First-principles data

Task: estimate the r2SCAN+rVV10 result for a film of WN(0001) on YI3(0001).
Answer: shortest interatomic distance across the interface 3.05 Å and dipole-induced potential shift at the interface 0.80 eV

Task: estimate the r2SCAN+rVV10 result for a film of DyH2(111) on cubic CdSe(110).
Answer: shortest interatomic distance across the interface 2.24 Å and dipole-induced potential shift at the interface -1.39 eV

Q: What does r2SCAN+rVV10 give for a film of Ru5Si3(110) on InGaSb2(100) [zincblende (110)]?
A: The shortest interatomic distance across the interface is 2.47 Å and the dipole-induced potential shift at the interface is 0.03 eV.

Q: What does r2SCAN+rVV10 give for a film of ZrGe2(010) on Ba2SnO4(001)?
A: The shortest interatomic distance across the interface is 1.89 Å and the dipole-induced potential shift at the interface is 2.35 eV.